Q: What does rSCAN give for KSrP (space group F-43m)?
A: The calculated E$_{gap}$ is 1.6 eV.

Task: estimate the HSE03+SOC result for BaPtCuGe2 (space group I-4m2).
Answer: calculated E$_{gap}$ 0.0 eV

Q: What does AM05 give for HfPtSi (space group F-43m) (at 2.5 GPa)?
A: The calculated E$_{gap}$ is 1.3 eV.

Q: What does HSE give for K$_3$F$_2$Br (space group Immm) (+1.5% uniaxial strain along [100])?
A: The calculated E$_{gap}$ is 5.8 eV.

Q: What does HSE give for Cd2ZnSSe2 (space group P3m1)?
A: The calculated E$_{gap}$ is 1.6 eV.

Q: What does r2SCAN+rVV10 give for ordered In$_{0.75}$Al$_{0.25}$Bi (space group P-43m)?
A: The calculated E$_{gap}$ is 0.0 eV.

Task: estimate the HSE result for Zr5Zn (space group P-62m).
Answer: calculated E$_{gap}$ 0.0 eV

Q: What does LDA give for Hf$_3$TaCN$_3$ (space group Pm-3m)?
A: The calculated E$_{gap}$ is 0.0 eV.

Q: What does GGA-PBEsol give for ordered Ba$_{2.5}$Sr$_{0.5}$OS$_2$ (space group C2/m)?
A: The calculated E$_{gap}$ is 2.0 eV.

Q: What does HSE give for CuPdNi$_2$Ge$_2$ (space group P4mm)?
A: The calculated E$_{gap}$ is 0.0 eV.

Task: estimate the HSE06+D3(BJ) result for Hf$_3$S$_2$Se$_3$Te (space group P3m1) (-0.8% biaxial strain in the (0001) plane).
Answer: calculated E$_{gap}$ 0.0 eV

Task: estimate the PBEsol0 result for PtN$_2$O$_2$ (space group R-3m) (+4.5% biaxial strain in the (0001) plane, other dimensions held).
Answer: calculated E$_{gap}$ 3.4 eV